First-principles data

[PET-OMAD-S (machine-learned potential)] Mg4CdTe5 (I-4m2): incompressibility = 39 GPa